DFT results

Calculations on TiN in P-6m2 (on the lattice of WN) with PBEsol yield a net magnetic moment μ of 0.32 Bohr magnetons per atom.
Calculations on HfO2 in P42/nmc (+2% biaxial strain in the (110) plane, other dimensions held) with GW (G0W0 from PBE) yield a calculated band gap E_g of 6.31 eV. As measured, unstrained HfO2 (monoclinic, P21/c) has a band gap of 5.8 eV.
With r²SCAN, we obtain for the rubidium potassium iodide RbK5I6 in C2/m a calculated smallest direct gap of 4.613 eV.
With PET-OMat-S (machine-learned potential), we obtain for CoNi5Cu2Al8 in Cmmm a modulus of rigidity (Hill average) of 68.04 GPa, a Hill-averaged Young's modulus of 177.2 GPa, a ν_H of 0.302, an aggregate compressional wave velocity V_P of 6.381 km s⁻¹, a v_t (polycrystal) of 3.396 km s⁻¹ and a Debye temperature (elastic) of 490.3 K.